Computed values

Ag₂NiTeO₆ [Imma] / r2SCAN+U / density: 6.63 g/cm³ / energy above competing phases: 104 meV/atom / states at Fermi level: 0.19 per eV per atom
Pt10Zn7Ga3 [Pmm2] / r²SCAN / density: 15.18 g/cm³ / energy above competing phases: 31 meV/atom / cohesive energy: 4.39 eV/atom / states at Fermi level: 0.19 per eV per atom
CaTi₂SnO₆ [R3] / r²SCAN / density: 4.88 g/cm³ / energy above competing phases: 92 meV/atom / cohesive energy: 6.09 eV/atom
In₂SeS [P2₁2₁2₁] / r2SCAN+rVV10 / density: 5.58 g/cm³ / energy above competing phases: 20 meV/atom / cohesive energy: 3.41 eV/atom
CsRu₂P₂ [I4/mmm] / r²SCAN / density: 5.74 g/cm³ / energy above competing phases: -94 meV/atom / cohesive energy: 4.75 eV/atom / states at Fermi level: 0.45 per eV per atom
Ir₂MnSi [I4/mmm] / r²SCAN / density: 14.48 g/cm³ / energy above competing phases: 81 meV/atom / states at Fermi level: 0.28 per eV per atom
LuRuSi₃ [I4mm] / r²SCAN / density: 7.26 g/cm³ / energy above competing phases: 69 meV/atom / cohesive energy: 5.54 eV/atom / states at Fermi level: 0.36 per eV per atom
CuIrTe2 [P-3m1] / GGA-PBEsol / density: 10.60 g/cm³ / energy above competing phases: 136 meV/atom / states at Fermi level: 0.22 per eV per atom
PbAs₂O₆ [P6₃/mcm] / r²SCAN / density: 6.58 g/cm³ / energy above competing phases: -67 meV/atom / cohesive energy: 4.24 eV/atom [expt.: PbAs2O6 (P-31m): density = 6.42 g/cm³ (288 K)]
C49 TiSi2 [Cmcm] / r²SCAN / density: 4.05 g/cm³ / energy above competing phases: -14 meV/atom / states at Fermi level: 0.24 per eV per atom [expt.: density = 3.85 g/cm³ (C49, X-ray)]
CaAuI [P-3m1] / optB86b-vdW / density: 6.28 g/cm³ / states at Fermi level: 0.19 per eV per atom
HgZn₂Sb₃ [P2₁/c] / r²SCAN / density: 7.07 g/cm³ / energy above competing phases: 68 meV/atom / cohesive energy: 1.85 eV/atom